Calculated properties

C2Nb3P2Sc (P3m1)
functional: HSE12s+SOC
density of states within about 0.2 eV of the Fermi level: 0.194 states/eV per atom

KCN (potassium cyanide) (Cc), under an applied pressure of 2 GPa
functional: PBEsol
remark: doubtful
lattice constant b: 4.470 Å

Ag2BiSbO4 (C2), on the lattice of K2BiSbO4
functional: PBEsol
lowest optical phonon at the zone centre (negative if imaginary): 34.48 cm⁻¹

Cl6Cs2HgPb (Fm-3m), uniaxial strain ∥ [111]: -3.6%
functional: PBEsol
hole mass (harmonic mean over directions): 0.444 m_e
energy relative to the unstrained cell: 2.725 meV/atom
uniaxial stress, positive in tension: -0.700 GPa

Sc4Ru (R-3m)
functional: r2SCAN
formation energy: -0.3 eV/atom

Nb2MoWS10 (P-4m2)
functional: SCAN
theoretical band gap: 0.0 eV

C4H5N2O3P (P21/c), under an applied pressure of 4 GPa
functional: r2SCAN+D3(BJ)
lattice constant a: 7.356 Å
lattice constant b: 10.65 Å
lattice constant c: 6.547 Å
density: 2.073 g/cm³
mean distance to the nearest neighbour: 1.188 Å
shortest distance from N to its first shell of neighbours: 1.082 Å

O6Sr2UZn (Fm-3m)
functional: PBEsol+U
shear modulus (Hill average): 47.58 GPa
Young's modulus (Hill average): 127.0 GPa
elastic constant C11: 200.7 GPa
elastic constant C12: 92.23 GPa
elastic constant C44: 43.61 GPa